hydrogen (H) (P6_3/mmc), under 4 GPa pressure by PET-MAD-S 1.6+D3(BJ) (machine-learned potential) => volume 6.3 A^3/atom
ScPdAgZn (F-43m) by HSE06 => volume 16.9 A^3/atom